DFT results

When polar orthorhombic (Pca21) Hf$_{0.5}$Zr$_{0.5}$O$_2$ with Mg on 3.12% of the cation sites and compensating vacancies on 1.56% of the O sites ((111) film, -3% epitaxial strain, one Zr$_{16}$Hf$_{15}$MgO$_{63}$ SQS supercell) is calculated with r2SCAN+rVV10, the volumetric mass density is 8.271 g/cm3 and the effective frequency of the polar phonons is 317 1/cm.
We ran r2SCAN+rVV10 on GaN (wurtzite), Mg content 16.7% and Ta content 8.33% of cation sites (cell and ions relaxed to zero stress, single Ga$_{36}$Mg$_8$Ta$_4$N$_{48}$ SQS cell) and found that its volumetric mass density is 6.028 g/cm3, its effective polar optical phonon frequency in the plane normal to c is 535 1/cm and its effective polar phonon frequency for E ∥ c is 507 1/cm.
When solid Al2(C4H10NO)2(Me)4 (C4H10NO has SMILES CNCCC[O-]) (P21/c molecular crystal with 2 formula units in the primitive unit cell) is calculated with rev-vdW-DF2, the volumetric mass density is 1.140 g/cm3, the lattice parameter along the unique axis is 11.601 Å and the lowest optic mode frequency at the Brillouin-zone centre is 9 1/cm.
When Zn(C10H22N2)Cl2 (solid, SMILES for C10H22N2: CN(C)C1CCCCC1N(C)C) (molecular crystal, space group P21/c, 4 formula units per primitive cell, an ordered model of a disordered crystal) is calculated with rev-vdW-DF2, the volumetric mass density is 1.448 g/cm3 and the lattice parameter along the unique axis is 14.454 Å.
We ran r2SCAN+rVV10 on the polar Pca2₁ phase of ZrO$_2$ with 3.12 cat.% Gd and 3.12 cat.% Nb (cell and ions relaxed to zero stress, single Zr$_{30}$GdNbO$_{64}$ SQS cell) and found that its volumetric mass density is 6.115 g/cm3 and its effective frequency of the polar phonons is 302 1/cm.
We ran r2SCAN+rVV10 on tetragonal (P42/nmc) HfO$_2$ co-doped with 12.5 at.% Gd and 12.5 at.% Ta (cation basis) (cell and ions relaxed to zero stress, single Hf$_{24}$Gd$_4$Ta$_4$O$_{64}$ SQS cell) (remark: the tetragonal cell is distorted, and is tetragonal only on average) and found that its volumetric mass density is 10.260 g/cm3 and its effective frequency of the polar phonons is 214 1/cm.
We ran rev-vdW-DF2 on solid Hf2(C6H15NSi)2(NMe2)4 (C6H15NSi has SMILES CC(C)(C)[Si](C)(C)[N-2]) (P21/c molecular crystal with 2 formula units in the primitive unit cell) and found that its volumetric mass density is 1.710 g/cm3 and its lattice parameter along the unique axis is 13.465 Å.
When solid Hf(mmp)2(OtBu)2 (molecular crystal, space group P212121, 4 formula units per primitive cell, an ordered model of a disordered crystal) is calculated with rev-vdW-DF2, the volumetric mass density is 1.560 g/cm3, the minimum cell length is 9.866 Å, the length of the second-longest crystallographic axis is 10.701 Å and the lattice constant along the longest cell axis is 21.418 Å.
We ran GGA-PBEsol on chemical (antisite) disorder in Pd$_2$Si (space group P-62m) (long-range order parameter S = 0.76, with 1 fully ordered and 0 fully disordered) (remark: the lattice partly rebuilt itself on relaxing; a cell changed shape, which a film might not allow; not fully relaxed) and found that its crystallographic density D$_x$ is 9.36 g/cm3 and its volume change relative to the perfect crystal with the same number of lattice sites (uncertainty at least 0.5 percentage points) is 2.6 %.
We ran GGA-PBEsol on randomly placed Ta vacancies in TaC (space group Fm-3m) (2.9 per 100 lattice sites, or 6% of the Ta sites) and found that its crystallographic density D$_x$ is 13.9 g/cm3 and its volume change relative to the perfect crystal with the same number of lattice sites (uncertainty at least 0.5 percentage points) is -0.7 %.
When ferroelectric orthorhombic (Pca2_1) ZrO$_2$ with 3.12% uncompensated oxygen vacancies (per O site) ((111) film, biaxial misfit strain 0%, Zr$_{32}$O$_{62}$ computational cell) is calculated with r2SCAN+rVV10, the volumetric mass density is 6.014 g/cm3 and the effective frequency of the polar phonons is 313 1/cm.
We ran rev-vdW-DF2 on the solid phase of BiCl$_3$ (molecular crystal, space group Pnma) (remark: the crystal's bond lengths may be wrong, to judge by measurements) and found that its volumetric mass density is 5.014 g/cm3, its minimum cell length is 6.295 Å, its length of the second-longest crystallographic axis is 7.540 Å, its lattice constant along the longest cell axis is 8.800 Å and its lowest optic mode frequency at the Brillouin-zone centre is 27 1/cm.
When solid Sb2Cl10 (SMILES [Cl][Sb-]1([Cl])([Cl])([Cl])[Cl+][Sb-]([Cl])([Cl])([Cl])([Cl])[Cl+]1) (molecular crystal, space group P21/c, 4 formula units per primitive cell) is calculated with rev-vdW-DF2, the volumetric mass density is 3.030 g/cm3, the lattice parameter along the unique axis is 11.818 Å and the lowest optic mode frequency at the Brillouin-zone centre is 19 1/cm.
We ran r2SCAN+rVV10 on AlN (wurtzite), Mg content 8.33% and Si content 8.33% of cation sites ((0001) film, -2% epitaxial strain, one Al$_{40}$Mg$_4$Si$_4$N$_{48}$ SQS supercell) and found that its volumetric mass density is 3.349 g/cm3, its effective polar optical phonon frequency in the plane normal to c is 697 1/cm and its effective polar phonon frequency for E ∥ c is 640 1/cm.
We ran GGA-PBEsol on randomly distributed Al_Au substitutional defects in AlAu (space group P2$_1$/m) (6.0 defects per 100 lattice sites, i.e. 12% of the Au sublattice) (remark: the perfect host distorts too; a cell changed shape, which a film might not allow) and found that its crystallographic density D$_x$ is 9.99 g/cm3 and its volume change relative to the perfect crystal with the same number of lattice sites (uncertainty at least 0.5 percentage points) is -0.4 %.
When solid Zr2(NMe2)8 (molecular solid, C2/c, 2 f.u. per primitive cell, assumed isostructural with the hafnium analogue) is calculated with rev-vdW-DF2, the volumetric mass density is 1.419 g/cm3, the lattice parameter along the unique axis is 8.459 Å and the lowest optic mode frequency at the Brillouin-zone centre is 22 1/cm.
We ran r2SCAN+rVV10 on t-HfO$_2$ (space group P42/nmc) with uncompensated vacancies on 1.56% of the O sublattice (Hf$_{32}$O$_{63}$ cell at its equilibrium lattice parameters) and found that its volumetric mass density is 10.605 g/cm3 and its effective frequency of the polar phonons is 150 1/cm.
When solid Ga2(C6H14NO)2(tBu)4 (C6H14NO has SMILES CC(C)(C)NCC[O-]) (P21/c molecular crystal with 2 formula units in the primitive unit cell) is calculated with rev-vdW-DF2, the volumetric mass density is 1.191 g/cm3 and the lattice parameter along the unique axis is 17.102 Å.
When monoclinic HfO$_2$ (P21/c) (epitaxial constraint: polar phase (111), biaxial strain -3%, orientation chosen by lowest energy for this phase) is calculated with r2SCAN+rVV10 (remark: the monoclinic phase is strongly distorted), the volumetric mass density is 10.352 g/cm3 and the effective frequency of the polar phonons is 326 1/cm.
When randomly distributed Al_Zr substitutional defects in ZrAl$_3$ (space group I4/mmm) (Al3Zr-type structure, defects on 48% of Zr positions, 12.0 per 100 lattice sites overall) is calculated with GGA-PBEsol, the crystallographic density D$_x$ is 3.48 g/cm3 and the volume change relative to the perfect crystal with the same number of lattice sites (uncertainty at least 0.5 percentage points) is -1.2 %.
When Er-doped tetragonal (P42/nmc) ZrO$_2$ with Er on 6.25% of cation sites and compensating vacancies on 1.56% of O sites (in-plane lattice fixed to the polar phase's (111) plane at +2% biaxial strain, most stable orientation of this phase, one Zr$_{30}$Er$_2$O$_{63}$ special quasirandom structure) is calculated with r2SCAN+rVV10 (remark: the tetragonal cell is distorted, and is tetragonal only on average), the volumetric mass density is 6.145 g/cm3 and the effective frequency of the polar phonons is 237 1/cm.
When solid Lu(C2H12B2N)3(thf) (C2H12B2N has SMILES [BH3-][N+]([BH3-])(C)C) (P21/c molecular crystal with 4 formula units in the primitive unit cell) is calculated with rev-vdW-DF2, the volumetric mass density is 1.453 g/cm3 and the lattice parameter along the unique axis is 10.729 Å.
When GaN (wurtzite), Ca content 8.33% and Zr content 8.33% of cation sites ((0001) film, 0% epitaxial strain, one Ga$_{40}$Ca$_4$Zr$_4$N$_{48}$ SQS supercell) is calculated with r2SCAN+rVV10, the volumetric mass density is 5.712 g/cm3, the effective polar optical phonon frequency in the plane normal to c is 523 1/cm and the effective polar phonon frequency for E ∥ c is 471 1/cm.
When m-phase HfO$_2$ (P21/c) containing indium at 6.25% and niobium at 6.25% of all cations (cell and ions relaxed to zero stress, single Hf$_{28}$In$_2$Nb$_2$O$_{64}$ SQS cell) is calculated with r2SCAN+rVV10, the volumetric mass density is 9.765 g/cm3 and the effective frequency of the polar phonons is 340 1/cm.
We ran r2SCAN+rVV10 on P6_3mc ZnO (+3% biaxial strain in the (0001) plane of the film) and found that its volumetric mass density is 5.632 g/cm3, its effective polar optical phonon frequency in the plane normal to c is 385 1/cm and its effective polar phonon frequency for E ∥ c is 346 1/cm.
We ran PBEsol on rescaled r2SCAN cells on a-Ti$_{38}$B$_{25}$N$_{37}$ (non-spin-polarized) (remark: not checked against measurements; a learned potential made the glass) and found that its mass density (ρ$_m$) is 4.34 g/cm3.
When the P21/c monoclinic phase of Hf$_{0.5}$Zr$_{0.5}$O$_2$ with Ca dopants at 3.12% of cation sites and charge-neutralizing O vacancies at 1.56% of sites (in-plane lattice fixed to the polar phase's (001) plane at 0% biaxial strain, most stable orientation of this phase, one Zr$_{16}$Hf$_{15}$CaO$_{63}$ special quasirandom structure) is calculated with r2SCAN+rVV10, the volumetric mass density is 7.781 g/cm3 and the effective frequency of the polar phonons is 347 1/cm.
When polar orthorhombic (Pca21) ZrO$_2$ with Mg on 3.12% of the cation sites and compensating vacancies on 1.56% of the O sites ((111) film, +3% epitaxial strain, one Zr$_{31}$MgO$_{63}$ SQS supercell) is calculated with r2SCAN+rVV10 (remark: the polar phase is strongly distorted), the volumetric mass density is 5.734 g/cm3 and the effective frequency of the polar phonons is 249 1/cm.
When wurtzite Al0.67Sc0.33N with B on 12.5% of the cation sites (stress-free, one quasi-random Al26Sc16B6N48 cell) is calculated with r2SCAN+rVV10, the volumetric mass density is 3.360 g/cm3, the effective polar optical phonon frequency in the plane normal to c is 597 1/cm and the effective polar phonon frequency for E ∥ c is 426 1/cm.
When Ce-doped t-Hf$_{0.5}$Zr$_{0.5}$O$_2$ (P42/nmc, 25% Ce on cation sites) (cell and ions relaxed to zero stress, single Hf$_{12}$Zr$_{12}$Ce$_8$O$_{64}$ SQS cell) is calculated with r2SCAN+rVV10 (remark: the tetragonal cell is distorted, and is tetragonal only on average), the volumetric mass density is 7.953 g/cm3 and the effective frequency of the polar phonons is 195 1/cm.
We ran r2SCAN+rVV10 on lanthanum and cerium co-doped monoclinic ZrO$_2$ (P21/c) on 6.25% and 3.12% of cation sites respectively, with 1.56% of O sites vacant for charge compensation (cell and ions relaxed to zero stress, single Zr$_{29}$La$_2$CeO$_{63}$ SQS cell) and found that its volumetric mass density is 5.916 g/cm3 and its effective frequency of the polar phonons is 327 1/cm.
When ferroelectric orthorhombic (Pca2_1) Hf$_{0.5}$Zr$_{0.5}$O$_2$ with 3.12% uncompensated oxygen vacancies (per O site) ((001) film, +2% epitaxial strain, one Hf$_{16}$Zr$_{16}$O$_{62}$ SQS supercell) is calculated with r2SCAN+rVV10, the volumetric mass density is 8.036 g/cm3 and the effective frequency of the polar phonons is 293 1/cm.